First-principles data

With DD-PBE0 + transition-state theory with r2SCAN prefactors, we obtain for H_i in a-In-Ga-Zn-O (In:Ga:Zn = 2:1:2) (number of atoms: 161, sample index: 5) (remark: a learned potential made the glass; the activation energy is too high, to judge by measurements) a lg(D / cm² s⁻¹) at 100 °C for q = +1 of -20.0, a lg(D / cm² s⁻¹) at 200 °C for q = +1 of -16.1 and a lg(D / cm² s⁻¹) at 300 °C for q = +1 of -13.5.